When gaseous TaHF2 (name: difluorohydridotantalum) is calculated with binary-encounter-Bethe (BEB) theory on Hartree-Fock orbitals with an ωB97M-V threshold (remark: not checked against measurements; Hartree-Fock's electronic state may differ from DFT's; a ground state's spin is unsure), the maximum total electron ionization cross section σ_max is 6.69 Å² and the peak position of the electron-impact ionization cross section is 89 eV.
When gaseous Cd(OH) (name: hydroxocadmium) is calculated with binary-encounter-Bethe (BEB) theory on Hartree-Fock orbitals with an ωB97M-V threshold (remark: not checked against measurements), the maximum total electron ionization cross section σ_max is 6.23 Å² and the peak position of the electron-impact ionization cross section is 87 eV.
When gaseous MnO3 (name: manganese trioxide) is calculated with binary-encounter-Bethe (BEB) theory on Hartree-Fock orbitals with an ωB97M-V threshold (remark: not checked against measurements; its ionization threshold is unsure; Hartree-Fock's electronic state may differ from DFT's), the maximum total electron ionization cross section σ_max is 6.04 Å² and the peak position of the electron-impact ionization cross section is 114 eV.
We ran binary-encounter-Bethe (BEB) theory on Hartree-Fock orbitals with an ωB97M-V threshold on gaseous PH2(NHMe) (name: (methylamino)phosphine) (remark: not checked against measurements) and found that its maximum total electron ionization cross section σ_max is 9.41 Å² and its peak position of the electron-impact ionization cross section is 70 eV.
We ran binary-encounter-Bethe (BEB) theory on Hartree-Fock orbitals with an ωB97M-V threshold on gaseous MnBr (name: manganese monobromide) (remark: not checked against measurements; Hartree-Fock's electronic state may differ from DFT's) and found that its maximum total electron ionization cross section σ_max is 8.17 Å² and its peak position of the electron-impact ionization cross section is 56 eV.
When gaseous MoCl2(OMe) (name: dichloro(methoxo)molybdenum) is calculated with binary-encounter-Bethe (BEB) theory on Hartree-Fock orbitals with an ωB97M-V threshold (remark: not checked against measurements; Hartree-Fock's electronic state may differ from DFT's), the maximum total electron ionization cross section σ_max is 14.3 Å² and the peak position of the electron-impact ionization cross section is 78 eV.
When gaseous SiH(NH2)3 (name: triaminosilane) is calculated with binary-encounter-Bethe (BEB) theory on Hartree-Fock orbitals with an ωB97M-V threshold (remark: not checked against measurements), the maximum total electron ionization cross section σ_max is 10.9 Å² and the peak position of the electron-impact ionization cross section is 76 eV.
We ran binary-encounter-Bethe (BEB) theory on Hartree-Fock orbitals with an ωB97M-V threshold on gaseous CClI3 (name: chlorotriiodomethane) (remark: not checked against measurements) and found that its maximum total electron ionization cross section σ_max is 19.8 Å² and its peak position of the electron-impact ionization cross section is 58 eV.
When gaseous AlMe3(SMe2) (name: (dimethyl sulfide)trimethylaluminium) is calculated with binary-encounter-Bethe (BEB) theory on Hartree-Fock orbitals with an ωB97M-V threshold (remark: not checked against measurements), the maximum total electron ionization cross section σ_max is 21.9 Å² and the peak position of the electron-impact ionization cross section is 68 eV.
We ran binary-encounter-Bethe (BEB) theory on Hartree-Fock orbitals with an ωB97M-V threshold on gaseous GaMe2(O2CH) (name: (formato)dimethylgallium) (remark: not checked against measurements) and found that its maximum total electron ionization cross section σ_max is 12.8 Å² and its peak position of the electron-impact ionization cross section is 85 eV.
When gaseous MgH(OiPr) (name: hydrido(isopropoxo)magnesium) is calculated with binary-encounter-Bethe (BEB) theory on Hartree-Fock orbitals with an ωB97M-V threshold (remark: not checked against measurements), the maximum total electron ionization cross section σ_max is 13.2 Å² and the peak position of the electron-impact ionization cross section is 72 eV.
We ran binary-encounter-Bethe (BEB) theory on Hartree-Fock orbitals with an ωB97M-V threshold on gaseous SiMe3(NMe2) (name: (dimethylamino)trimethylsilane (DMATMS)) (remark: not checked against measurements) and found that its maximum total electron ionization cross section σ_max is 19.7 Å² and its peak position of the electron-impact ionization cross section is 74 eV.
We ran binary-encounter-Bethe (BEB) theory on Hartree-Fock orbitals with an ωB97M-V threshold on gaseous BCl(NMe2) (name: chloro(dimethylamido)boron) (remark: not checked against measurements) and found that its maximum total electron ionization cross section σ_max is 12.3 Å² and its peak position of the electron-impact ionization cross section is 74 eV.
We ran binary-encounter-Bethe (BEB) theory on Hartree-Fock orbitals with an ωB97M-V threshold on gaseous AlMe2(NCO) (name: (isocyanato)dimethylaluminium) (remark: not checked against measurements) and found that its maximum total electron ionization cross section σ_max is 12.5 Å² and its peak position of the electron-impact ionization cross section is 78 eV.
We ran binary-encounter-Bethe (BEB) theory on Hartree-Fock orbitals with an ωB97M-V threshold on gaseous SnMe(OMe)3 (name: trimethoxo(methyl)tin) (remark: not checked against measurements) and found that its maximum total electron ionization cross section σ_max is 19.4 Å² and its peak position of the electron-impact ionization cross section is 81 eV.
When gaseous Si(NMe2)(OMe)3 (name: (dimethylamino)trimethoxysilane) is calculated with binary-encounter-Bethe (BEB) theory on Hartree-Fock orbitals with an ωB97M-V threshold (remark: not checked against measurements), the maximum total electron ionization cross section σ_max is 22.5 Å² and the peak position of the electron-impact ionization cross section is 83 eV.